r2SCAN+rVV10 run on C9H15CoNO7P2 (Cc) finished: net magnetization = 0.0 μB per atom
r2SCAN shifted to the HSE06 gap + spin-orbit coupling run on Fr2CaAt4 (I4/mmm) finished: static refractive index n(0) = 1.95, ε∞ = 3.81, index of refraction at 589 nm = 2.05, birefringence in the long-wavelength limit = 0.006, Δn at 589 nm = 0.005, Abbe number (νd) = 11